First-principles data

At the one-shot HSE06 on r2SCAN+rVV10 orbitals and geometries level, a free-standing (010) slab of polar orthorhombic (Pca21) ZrO2 with 2 cation layers (c-axis polarization, 2 H2O added to each side of the slab, in-plane cell area 27 Å²) (remark: not checked against measurements; sensitive to the arrangement of H; the k-mesh can miss a band edge) shows a bulk-referenced electron affinity (average of the two surfaces) of 2.14 eV.
At the a collision-limit estimate on CCSD(T)//PBE0-D3(BJ) level, the gas-phase reaction SnH2(py) → SnH2 + pyridine (py: pyridine) (remark: not checked against measurements) shows a log10 of the upper limit to the high-pressure-limit rate constant (s⁻¹) at 200 °C of 6.6, a log10 of the upper limit to the high-pressure-limit rate constant (s⁻¹) at 300 °C of 8.4 and a log10 of the upper limit to the high-pressure-limit rate constant (s⁻¹) at 400 °C of 9.6.